Crystal  Method  Remark  Thermochemical onset at 0 K [eV]
the gas-phase dissociative ionization e⁻ + thiophene → C4H3S (SMILES [c]1ccsc1) + H⁺ + 2 e⁻  PBE0-D3(BJ)//ωB97X-D3(BJ)  not checked against measurements  18.43